Computed values

Compound; Space group; System; Theory; Remark; Result
SnCd2GeAs4; I-42m, no. 121; -; SevenNet-l3i5 (machine-learned potential); without LO-TO splitting; highest phonon wavenumber at q = 0 (without LO–TO splitting) 224 cm^-1
TaAu3Te4; P-42m, no. 111; (001) biaxial strain, ε = +2%; r2SCAN; -; "D(E) averaged from about 0.2 eV below to about 0.2 eV above E_F 0.087 states/eV per atom; strain energy per atom 3.024 meV/atom; average in-plane stress (tensile positive) 0.825 GPa"
Pd2GdSi2; I4/mmm, no. 139; -; HSE03; -; "D(E) averaged from about 0.2 eV below to about 0.2 eV above E_F 0.378 states/eV per atom; spin polarization P close to the Fermi level -6.33 %; largest on-site spin moment 7.102 Bohr magnetons"
Hf2Se; P63/mmc; -; HSEsol; -; calculated band-gap energy 0.0 eV
As4Te5; P21/m, no. 11; under an applied pressure of 0.5 GPa; r2SCAN+D3(BJ); -; V/N 32 A^3/atom
TaTiSe4; P-3m1; -; r2SCAN; -; D(E) averaged from about 0.2 eV below to about 0.2 eV above E_F 0.434 states/eV per atom
Mo3Ta5; P4/mmm, no. 123; -; r2SCAN; -; D(E) averaged from about 0.2 eV below to about 0.2 eV above E_F 0.905 states/eV per atom
MnCs2F6; P-3m1, no. 164; biaxially strained by +2% in the (0001) plane, cell otherwise fixed; PET-OMat-S (machine-learned potential); -; "strain energy per atom 2.395 meV/atom; average in-plane stress (tensile positive) 0.941 GPa"